Sr3CaBr8 (space group I4/mmm)
functional: HSE12s
calculated smallest direct gap: 5.287 eV
shear modulus (Hill average): 9.51 GPa
Young's modulus (Hill average): 25.88 GPa
elastic constant C11: 65.72 GPa
elastic constant C12: 13.84 GPa
elastic constant C13: 13.79 GPa